DFT results

ωB97X-D3(BJ) predicts that gaseous TiCpCl3⁺ (doublet, cation of: trichloro(cyclopentadienyl)titanium) has a Cl-Ti-Cp angle (min.) of 106 ° and a maximum Cl–Ti–Cp_cent angle of 115 °.